Calculated properties

AlGa4N2Sb3 in R3m
functional: HISS
computed band gap: 0.0 eV

AgTeTl in Pnma
functional: MGGAC
computed band gap: 1.1 eV

FK2O2Rh in P-3m1
functional: SCAN+rVV10
computed band gap: 2.0 eV

GaNRuSr2 in P4/mmm
functional: DFT (PBEsol)
computed band gap: 0.0 eV

GeLi2S4Sr in I-42m
functional: DD-r2SCANH
computed band gap: 3.9 eV
lab value: band gap 3.75 eV (tetragonal)

HfS3Se7Ti4 in P3m1, cell parameters taken from HfSn4S3Se7
functional: TASK
computed band gap: 0.4 eV

Ba2PdAgC in P4/mmm
functional: DFT (PBEsol)
computed band gap: 0.0 eV

Zr3GaN in Cmcm
functional: DFT (PBEsol)
computed band gap: 0.0 eV

MgLa2HfO6 in R3
functional: hybrid DFT (HSE06)
computed band gap: 6.4 eV

Ag3FSe in R3, cell parameters taken from Ag3SF
functional: PBEsol+D3
computed band gap: 0.4 eV

CHf3N2Ti in I4mm
functional: SG4
computed band gap: 0.0 eV

Al3BaGaO8Sr in P3
functional: DSH
computed band gap: 7.7 eV